Calculated properties

We ran r2SCAN+SOC on TiCuGa2 in Cmcm, #63 and found that its formation enthalpy is -0.30 eV/atom.
We ran hybrid DFT (HSE06) on Al3N2P in Cmc21, #36 and found that its formation enthalpy is -1.13 eV/atom.
When CdZnCr3O8 in P63mc, #186 is calculated with PBE+U, the formation enthalpy is -1.85 eV/atom.
We ran hybrid DFT (HSE06) on CrMnAs2 in Pmn21, #31 (remark: doubtful: it relaxed to a cell whose proportions differ from the given one's by over 8%) and found that its formation enthalpy is -0.43 eV/atom.
We ran MACE-MPA-0 (machine-learned potential) on CrPd9Au2 in I4/mmm, #139 and found that its formation enthalpy is -0.06 eV/atom.
When WTaMoCo5 in Cm, #8 is calculated with PET-OMat-S (machine-learned potential), the formation enthalpy is -0.03 eV/atom.
We ran DFT (PBEsol) on Co2PdCu2 in C2/m, #12 and found that its formation enthalpy is 0.08 eV/atom.
When ZrScAg8 in C2/m, #12 is calculated with PET-MAD-S 1.6 (machine-learned potential), the formation enthalpy is -0.07 eV/atom.
We ran DFT (PBEsol) on Sn2BiTeSe3 in C2, #5 and found that its formation enthalpy is -0.29 eV/atom.
When SnZrSSe3 in P21/m, #11 is calculated with PET-OMAD-S+D3(BJ) (machine-learned potential), the formation enthalpy is -0.88 eV/atom.
We ran DFT (PBEsol) on KMnVF6 in P312, #149 and found that its formation enthalpy is -2.62 eV/atom.
We ran MACE-MPA-0 (machine-learned potential) on SbScSeTe2 in R3m, #160 (remark: doubtful: it includes the strain energy of another functional's geometry) and found that its formation enthalpy is -0.77 eV/atom.